crystal  system  theory  remark  result
clean m-WO3(001)  etch step SOCl2(g) → 2 Cl (each on 1 W) + SO (on 1 O) (SOCl2 breaking its S-Cl bond), A = 1.08 nm² per surface cell  r²SCAN+rVV10  not checked against measurements  E(TS) − E(adsorbed state) 0.58 eV; transition-state energy relative to the separated reactants -0.09 eV; barrier height for the reverse reaction 0.61 eV; effective barrier, defined as the largest rise from any state to a later state 0.58 eV
otherwise clean GaN(10-10) surface  reaction B(C2H5)3(g) + NH2* → NH(B(C2H5)2)* + C2H6(g) (exchange with a surface group; the two bonds swap partners) at a surface Ga atom, neighbouring N site occupied by H, cell area 1.32 nm²  ωB97M-V//r²SCAN+rVV10  not checked against measurements  transition-state energy relative to an intermediate 1.35 eV; transition-state energy relative to the separated reactants -0.79 eV; Eb,rev referenced to the adsorbed products 1.38 eV
clean MgO(100)  reaction AlMe3 → AlMe2* + Me* (dissociative adsorption), lateral cell area of 1.41 nm²  r²SCAN+rVV10  this method missed its lab check on barriers  barrier height referenced to the adsorbed state 2.16 eV; transition-state energy relative to the separated reactants 0.12 eV; reverse activation barrier Ea(rev) 0.05 eV
clean w-ZnO(10-10)  etch step *ZnF + HF(g) → *ZnF-F + H (on 1 O), where F is shared with Zn (HF splitting its H-F bond; once the site has reacted with 1 HF), 1.34 nm² slab model  r²SCAN+rVV10  not checked against measurements; a barrierless path may exist; a higher saddle may lie on the way; a lower path may exist  E_act (adsorbed reactants → TS) 0.67 eV; transition-state energy relative to the separated reactants -0.50 eV; backward barrier 0.66 eV
otherwise H-terminated diamond(001)-(2×1) surface  reaction PH3(g) → PH2* + H* (dissociative adsorption) at the two atoms of one dimer (bare C and bare C), lateral cell area of 1.01 nm²  RPBE//r²SCAN+rVV10  r2SCAN+rVV10 missed its lab check on barriers; a lower path may exist  barrier height referenced to the adsorbed state 0.41 eV; transition-state energy relative to the separated reactants 0.51 eV; reverse activation barrier Ea(rev) 2.75 eV; energetic span of the reaction path (largest rise from any state to a later one) 0.51 eV
(0001) facet of LaF3  ligand transfer F* + BCl3 → Cl* + BFCl2, which hands Cl to a top La atom (originally bonded to 9 F; already with 2 Cl in place of as many F), A = 1.33 nm² per surface cell  rev-vdW-DF2//r²SCAN+rVV10  r2SCAN+rVV10 missed its lab check on barriers; other bonds change too; the saddle may be that of another motion  E(TS) − E(adsorbed state) 0.26 eV; transition-state energy relative to the separated reactants -0.75 eV; reverse barrier height referenced to the adsorbed products 0.21 eV
(001)-(2×1) surface of Si, clean away from the reaction site  reaction F* + H* → HF(g) (recombinative desorption) at facing atoms of two dimer rows (Si-F and Ge-H), lateral cell area of 2.36 nm²  HSE06-D3(BJ)//r²SCAN+rVV10  r2SCAN+rVV10 missed its lab check on barriers; a bare dimer is flat rather than buckled in some state; a spin crossing wasn't calculated; a state with two lone dangling bonds may have a lower, spin-polarized form  activation energy 3.00 eV; Eb,rev referenced to the adsorbed products 0.60 eV
amorphous Al2O3 with 7.2 F per nm²  ligand transfer F* + HI → I* + HF, which hands I to a top Al atom (originally bonded to 2 O and 2 F), 1.11 nm² cell  ωB97M-V//r²SCAN+rVV10  r2SCAN+rVV10 missed its lab check on barriers; a lower path may exist; one patch of a glass that a learned potential made; the barrier may be largely the molecule's release from another site; the surface is metastable, as it has a lower form  E(TS) − E(adsorbed state) 1.03 eV; transition-state energy relative to the separated reactants 0.46 eV; reverse barrier height referenced to the adsorbed products 0.30 eV; max_(i<j) (Ej − Ei) along the reaction path, including desorption 1.03 eV
hydroxylated α-cristobalite SiO2(101) (4.9 OH/nm², single silanols)  etch step (*CH2)Si(CH3)3 + HF(g) → *CH3 + SiF(CH3)3(g) (HF breaking the last Si-C back bond), 1.63 nm² slab model  HSE06-D3(BJ)//r²SCAN+rVV10  r2SCAN+rVV10 missed its lab check on barriers  E_act (adsorbed reactants → TS) 1.53 eV; transition-state energy relative to the separated reactants 0.91 eV; reverse activation barrier with respect to the adsorbed final state 2.66 eV
InAs(110) clean surface  reaction SbH3(g) → SbH2* + H* (dissociative adsorption; SbH2 goes to the In atom and H to the As atom) at two bonded surface atoms (bare In and bare As), lateral cell area of 1.57 nm²  rev-vdW-DF2//r²SCAN+rVV10  r2SCAN+rVV10 missed its lab check on barriers  barrier height referenced to the adsorbed state 0.93 eV; transition-state energy relative to the separated reactants 0.46 eV; reverse activation barrier Ea(rev) 0.93 eV
otherwise clean Ge(001)-2×1  reaction SnH2* → SnH* + H* (decomposition of an adsorbed fragment; the group's H moves to a surface Ge atom that is bonded to its site) bridging neighbouring atoms of two dimers in one row (Ge and Ge), 2.56 nm² cell  HSE06-D3(BJ)//r²SCAN+rVV10  r2SCAN+rVV10 missed its lab check on barriers; a state with two lone dangling bonds may have a lower, spin-polarized form; the surface rearranged as it relaxed  activation energy 0.69 eV; reverse activation barrier Ea(rev) 1.56 eV
bare GeO2 rutile (110)  etch step Cl2(g) → Cl (on 1 Ge) + Cl (on 1 O) (Cl2 breaking its Cl-Cl bond), 1.07 nm² slab model  RPBE//r²SCAN+rVV10  not checked against measurements; sensitive to the slab's thickness  E_act (adsorbed reactants → TS) 1.12 eV; transition-state energy relative to the separated reactants 1.27 eV; backward barrier 0.90 eV; overall Ea (max. rise from any state to a later state) 1.27 eV
bixbyite-structure In2O3(111) surface hydroxylated with 3.4 bridge-bonded OH per nm²  reaction O-ZnCl* + H2O → O-Zn(OH)* + HCl (co-reactant's ligand exchange; following O-H* + ZnCl2 → O-ZnCl* + HCl; the grafted Zn is bonded to one O and one OH of the surface), lateral cell area of 1.78 nm²  ωB97M-V//r²SCAN+rVV10  r2SCAN+rVV10 missed its lab check on barriers; a lower path may exist; no saddle was found  barrier height referenced to the adsorbed state 2.51 eV
β-ZrF4(100) bearing one additional ZrF4 unit  ligand transfer F* + SiCl4 → Cl* + SiFCl3, which hands Cl to the added Zr atom (originally bonded to 6 F; already with 2 Cl in place of as many F), A = 1.54 nm² per surface cell  ωB97M-V//r²SCAN+rVV10  r2SCAN+rVV10 missed its lab check on barriers  E(TS) − E(adsorbed state) 0.79 eV; transition-state energy relative to the separated reactants 0.15 eV; reverse barrier height referenced to the adsorbed products 0.28 eV
bare zinc-blende ZnS(110)  etch step *Zn + *SH + HBr(g) → *Zn-Br + H2S(g) (HBr turning SH into H2S; once the site has reacted with 1 HBr), A = 1.22 nm² per surface cell  r²SCAN+rVV10  not checked against measurements; a higher saddle may lie on the way; a lower path may exist; the barrier may be largely the molecule's release from another site; the saddle may be that of another motion  E(TS) − E(adsorbed state) 0.92 eV; transition-state energy relative to the separated reactants 0.27 eV; reverse barrier height referenced to the adsorbed products 1.53 eV; max_(i<j) (Ej − Ei) along the reaction path, including desorption 1.02 eV
clean AlN(10-10)  reaction H2 → H* + H* (dissociative adsorption), lateral cell area of 0.93 nm²  HSE06-D3(BJ)//r²SCAN+rVV10  r2SCAN+rVV10 missed its lab check on barriers  barrier height referenced to the adsorbed state 0.03 eV; transition-state energy relative to the separated reactants -0.29 eV; reverse activation barrier Ea(rev) 1.17 eV
β-Si3N4(0001) with 6.0 NH2 and 6.0 NH per nm²  reaction N-SiH2(NMe2)* + NH3 → N-SiH2(NH2)* + HNMe2 (co-reactant's ligand exchange; following N-H* + SiH2(NMe2)2 → N-SiH2(NMe2)* + HNMe2; the grafted Si is bonded to one NH of the surface), 1.50 nm² cell  HSE06-D3(BJ)//r²SCAN+rVV10 with a ωB97M-V cluster correction  r2SCAN+rVV10 missed its lab check on barriers  E_act (adsorbed reactants → TS) 1.55 eV; transition-state energy relative to the separated reactants 1.28 eV; reverse activation barrier Ea,r with respect to the adsorbed products 1.41 eV
Si(110), with one H on each top Si atom  etch step (*Si)Si(OH)3 + H2O(g) → *SiH + Si(OH)4(g) (H2O breaking the last Si-Si back bond; once the site has reacted with 2 H2O), 1.25 nm² cell  rev-vdW-DF2//r²SCAN+rVV10  r2SCAN+rVV10 missed its lab check on barriers  E_act (adsorbed reactants → TS) 1.15 eV; transition-state energy relative to the separated reactants 0.68 eV
Ge(001)-(2×1):H surface, apart from the reacting sites  reaction SiCl4(g) → SiCl3* + Cl* (dissociative adsorption; SiCl3 goes to the Ge atom and Cl to the Sn atom) at neighbouring atoms of two dimers in one row (bare Ge and bare Sn), lateral cell area of 2.56 nm²  RPBE//r²SCAN+rVV10  r2SCAN+rVV10 missed its lab check on barriers; a lower path may exist  barrier height referenced to the adsorbed state 0.48 eV; transition-state energy relative to the separated reactants 0.86 eV; reverse activation energy from an intermediate 1.51 eV; energetic span of the reaction path (largest rise from any state to a later one) 0.86 eV
amorphous HfO2 with an unpassivated surface  etch step SF4(g) → 2 F (each on 1 Hf) + SF2 (on 1 O), with the surface's O-Hf formed, and Hf-O and Hf-O parted (SF4 breaking its S-F bond), A = 1.19 nm² per surface cell  r²SCAN+rVV10  not checked against measurements; a lower path may exist; no saddle was found; one patch of a glass that a learned potential made  Ea from the initial state of the path 0.00 eV
bare (110) face of GaP  reaction SbH3(g) → SbH2* + H* (dissociative adsorption; SbH2 goes to the Ga atom and H to the P atom) at two bonded surface atoms (bare Ga and bare P), lateral cell size 1.25 nm²  HSE06-D3(BJ)//r²SCAN+rVV10  r2SCAN+rVV10 missed its lab check on barriers  E_act (adsorbed reactants → TS) 1.08 eV; transition-state energy relative to the separated reactants 0.13 eV; reverse activation barrier Ea,r 1.50 eV
Pt(111) clean surface  reaction C5H5* → C5H4* + H* (ligand's decomposition on a metal; following CpH → C5H5* + H), lateral cell area of 1.07 nm²  RPBE//r²SCAN+rVV10  its electronic state is in doubt  activation energy 1.33 eV; reverse activation barrier Ea(rev) 0.47 eV
clean In0.5Ga0.5As(110)  etch step (*As)2(*AsBr)InBr → the surface without it + InBr(g) (InBr leaving; once the site has reacted with 1 Br2), A = 1.46 nm² per surface cell  r²SCAN+rVV10  not checked against measurements; it's only for a move to another site; the alloy is an ordered stand-in; the saddle may be that of another motion  activation energy 2.16 eV; reverse barrier height referenced to the adsorbed products 0.70 eV; max_(i<j) (Ej − Ei) along the reaction path, including desorption 2.74 eV
hydroxylated rutile SnO2(110), with 4.7 terminal OH and 4.7 bridging OH per nm²  reaction O-H* + O-SnMe3* → (O)2SnMe2* + CH4 (later ligand exchange; following O-H* + SnMe4 → O-SnMe3* + CH4; the grafted Sn is bonded to one O of the surface), 1.29 nm² cell  HSE06-D3(BJ)//r²SCAN+rVV10  r2SCAN+rVV10 missed its lab check on barriers; sensitive to the slab's thickness  activation energy 1.29 eV; Eb,rev referenced to the adsorbed products 1.54 eV